Calculated properties

- LaSi2TaO8 [I-4]: r2SCAN-L computed minimum direct energy gap 3.339 eV
- Ag₂ZnSiS₄ [Pc]: PET-OMAD-S (machine-learned potential) heat of formation -0.52 eV per atom